r²SCAN+rVV10 run on non-polar orthorhombic HfO2 (space group Pbcn) co-doped with 3.12 cat.% Sr and 6.25 cat.% Nb, 0 GPa, Hf29Nb2SrO64 quasirandom supercell, single configuration finished: effective coordination number of niobium = 5.5, mean bond length of niobium atoms = 1.987 Å, effective coordination number of hafnium = 5.8, mean bond length of hafnium atoms = 2.080 Å, effective coordination number of strontium = 6.0, mean bond length of strontium atoms = 2.382 Å